Computed values

Compound	Theory	Remark	Spin moment per Sm atom [μ_B]	experiment
rhombohedral samarium metal	HSEsol	4f moments left out	0.14	ordered moment 0.1 μB (rhombohedral, for Sm)